## amorphous InGaZnO₄ with 6.9 OH/nm², band of the Ga-O stretch of OH bonded to Ga (mixed with the bend of OH bonded to two Zn; the lower in wavenumber of 2 such; 2 modes per cell) at the reacting site before the step O-H* + WF6 → O-WF5* + HF, cell area 1.2 nm²
PBEsol results
remark: not checked against measurements; one small patch, and a learned potential made the glass; rough, from few k-points
infrared band strength per cell, summed over the two in-plane axes: 43 km/mol

## ZnF₂ (110), ligand transfer F* + HCOOH → HCOO* + HF, which hands HCOO to a top Zn atom (originally bonded to 5 F), 1.65 nm² surface cell
ωB97M-V//r2SCAN+rVV10 results
remark: not checked against measurements; the product has a lower form
net reaction energy including product desorption, relative to the separated reactants: -0.16 eV
desorption energy (E_des) of the gas-phase product: 0.64 eV

## gas-phase oxidative addition MoHCp(CO)2 + Si2H6 → MoH(SiH3)2Cp(CO)2
transition-state theory with Eckart tunneling on PBE0-D3(BJ)//ωB97X-D3(BJ) results
remark: the same calculation in ωB97M-V missed its lab check on rates; overstated, as the saddle lies below the reactants; may be far slower at low pressure
log₁₀ of the rate coefficient in cm³ molecule⁻¹ s⁻¹ at 100 °C in the high-pressure limit: -9.7
log₁₀ of the rate coefficient in cm³ molecule⁻¹ s⁻¹ at 200 °C in the high-pressure limit: -10.6
log₁₀ of the rate coefficient in cm³ molecule⁻¹ s⁻¹ at 300 °C in the high-pressure limit: -11.3
log₁₀ of the rate coefficient in cm³ molecule⁻¹ s⁻¹ at 400 °C in the high-pressure limit: -11.8

## amorphous Ta2O5 with 4.7 OH per nm², reaction O-H* + O-TaCl4* → (O)2TaCl3* + HCl (later ligand exchange; following O-H* + TaCl5 → O-TaCl4* + HCl; the grafted Ta is bonded to one O of the surface; one surface proton has also moved), 1.27 nm² cell
transition-state theory on ωB97M-V//r2SCAN+rVV10 results
remark: r2SCAN+rVV10 missed its lab check on barriers; may be largely strain; one patch of a glass that a learned potential made
log10 of the rate constant in s⁻¹ at 100 °C: 3.1
log10 of the rate constant in s⁻¹ at 200 °C: 5.0
log10 of the rate constant in s⁻¹ at 300 °C: 6.3
log10 of the rate constant in s⁻¹ at 400 °C: 7.2

## a-Ga-Zn-O (cation ratio Ga:Zn = 1:2), O atom (bonded to 3 Zn; 3.43 Å from the defect) at interstitial H (charge -1; as a hydroxyl; nearest metals Zn at 2.3 Å, Zn at 2.4 Å, Zn at 2.4 Å, Zn at 2.7 Å and Ga at 2.9 Å)
HSE06 on r2SCAN geometries results
remark: such values missed their lab check; a learned potential made the glass; it may ionize in a larger cell; metals trap two of the electrons, and in HSE06 such forms are almost never as stable as charge +1; includes a lasting rearrangement of the glass
¹⁷O quadrupolar coupling constant C_Q: 5.36 MHz

## beta-Ga₂O₃ in C2/m, Li_Ga–V_O, charge +2, spin 1, on the Ga site with 4 O at a mean 1.84 Å and the O site with 3 Ga at a mean 1.91 Å, about Cs symmetry, nucleus: Ga with 4 O at 1.83 to 1.87 Å, 3.31 Å from the atom with the most spin, mean of 2 alike
DD-PBE0 on HSE06 geometries results
remark: the isotropic part lacks core polarization
isotropic hf interaction constant a of ⁶⁹Ga: -9.20 MHz
dipolar hyperfine coupling T(⁶⁹Ga) (A∥ = A_iso + 2T): 0.28 MHz

## GaSb (F-43m) with Sn on 1.56% of the Ga sites (2.7×10²⁰ cm⁻³), periodic array of neutral dopants, at the undoped r2SCAN+rVV10 lattice, no spin-orbit coupling
r2SCAN results
remark: not checked against measurements; the sampled k-points may miss some valleys
EF − EC: 0.424 eV

## Ir atom dissolved interstitially in amorphous TiO₂, charge state q = +3, lowest-energy site per supercell, averaged over supercells
r2SCAN results
remark: this method missed its lab check; a learned potential made the glass
distance from Ir to its nearest neighbor: 1.99 Å